DFT results

Crystal, Theory, Remark, Density [g/cm³], Young's modulus [GPa], Mean coordination of the cations, Mean bond length [Å], Formation energy [eV/atom]
amorphous silicon lanthanum yttrium oxynitride (Si0.57La0.37Y0.06O0.93N0.57), r2SCAN+rVV10, a learned potential made the glass, 4.596, 105, 5.24, 2.164, -2.60